PBEsol on HSE06 geometries gives La on Hf's site next to interstitial H in HfO2 (Pca21) (charge +1, spin 1/2, about C1 symmetry, nucleus: Hf with 7 O at 2.02 to 2.24 Å, 2.11 Å from the atom with the most spin) (remark: a lower, rearranged state exists; the electron may be partly the host's own; the isotropic part lacks core polarization) an isotropic ¹⁷⁷Hf hyperfine coupling a of -17.1 MHz and an axial ¹⁷⁷Hf hyperfine coupling b (A∥ = a + 2b) of -0.77 MHz.